Simulation summary

optB88-vdW predicts that Ti3Pt2Si in No. 123 has an E_form of -0.78 eV atom⁻¹.